| Compound | System | Theory | Remark | Result |
|---|---|---|---|---|
| SiO2/GaN system (polar GaN orientations) | O atom (bonded to 1 H at 1.03 Å, 1 Si at 1.65 Å and 1 Ga at 1.94 Å; bonded to the added H; 1.8 Å into the amorphous SiO2 from the interface at the N face (000-1) of GaN) at interstitial H (charge +1; 2.4 Å into the amorphous SiO2 from the interface at the N face (000-1) of GaN) in a stack | r2SCAN ΔSCF on HSE06 geometries | atoms' shifts narrowly missed their lab check; one small model of the interface | ΔEB(O 1s) relative to the same atom in the defect-free system 3.10 eV |
| (0001)-oriented α-Al2O3 with its surface hydroxylated to 15.3 bridging OH per nm² | O atom (in C8H11O2Si; bonded to C and Si; accepting an H bond from O; one of 2 alike) of the adsorbed product of the step O-H* + SiPh(OMe)3 → O-SiPh(OMe)2* + MeOH, θ = 0.73 nm⁻² | r2SCAN ΔSCF on r2SCAN+rVV10 geometries | not checked against measurements; the product may have lower forms | core-level O 1s binding-energy shift (relative to O bonded to C and Si in gaseous SiPh(OMe)3) -0.89 eV; initial-state part of the O 1s shift (relative to O bonded to C and Si in gaseous SiPh(OMe)3) 0.03 eV; final-state (screening) part of the O 1s shift (relative to O bonded to C and Si in gaseous SiPh(OMe)3) -0.92 eV |
| amorphous indium gallium zinc oxide with an atomic ratio of In:Ga:Zn = 2:1:2 | O atom (neighbours Zn at 1.91 Å (which has 4 O), In at 2.14 Å (5 O), In at 2.21 Å (6 O), Zn at 2.24 Å (5 O)), sample 2, generated by quenching, no defect introduced | LAK ΔSCF on r2SCAN geometries | not checked against measurements; a learned potential made the glass | O 1s core-level shift (CLS) from the mean O binding energy in the pristine film -0.45 eV |
| amorphous indium-gallium oxide (2:1 In:Ga) | O atom (neighbours Ga at 1.91 Å (which has 4 O), Ga at 1.98 Å (5 O), In at 2.27 Å (6 O), In at 2.40 Å (3 O); 2.51 Å from the defect) at an O vacancy holding one H (charge -1; as H on metal; the missing O was bonded to 2 In and 1 Ga; nearest metals In at 1.4 Å, In at 1.9 Å, Ga at 2.2 Å, In at 3.4 Å and In at 3.4 Å) | r2SCAN ΔSCF | not checked against measurements; a learned potential made the glass; metals trap two of the electrons, and in HSE06 such forms are almost never as stable as charge +1; without the cell's charged background, about 0.2 eV higher per unit of positive charge | O 1s core-level shift (CLS) from the mean O binding energy in the pristine film 0.30 eV |